First-principles data

formula & symmetry & method & result \\
\hline
Sc2IrO6 & P4_2/mnm, No. 136 & r2SCAN & calculated band gap 0.35 eV \\
Al2SnO5 & Cmcm & r2SCAN & total magnetic moment per atom 0.00 Bohr magnetons per atom \\